First-principles data

amorphous InGaZnO4 (cooled at 3 K/ps), In atom (bonded to 5 O; 3.87 Å from the defect) at interstitial H (charge -1; as a hydroxyl; nearest metals Zn at 2.4 Å, Ga at 2.5 Å, In at 2.6 Å, In at 2.7 Å and Zn at 3.0 Å) by LAK on r2SCAN geometries (remark: such values missed their lab check, which had only other elements; a learned potential made the glass; it may ionize in a larger cell; metals trap two of the electrons, and in HSE06 such forms are almost never as stable as charge +1; includes a lasting rearrangement of the glass) => ¹¹⁵In nuclear quadrupole coupling constant (C_Q) 307 MHz